Cr3Si-type V3As | phonons alone in r2SCAN, at 300 K | conduction-electron mean free path at 300 K calculated with r2SCAN plus any correction for spin-orbit interaction: 3.7 nm | phonon-limited electrical resistivity at 300 K (r2SCAN, including any spin-orbit correction): 75.23 micro-ohm cm
GaNb3C2 (P6_3/mmc, #194) | r²SCAN | enthalpy of formation: -0.64 eV per atom